{"formula": "ordered WSe1.5Te0.5", "sg": "Pmn21", "xc": "DFT-PBEsol", "calculated electronic band gap [eV]": 0.81}
{"formula": "β′-ZnAg", "xc": "PET-OMAD-S (machine-learned potential)", "remark": "without LO-TO splitting", "ω_max(Γ) [1/cm]": 162}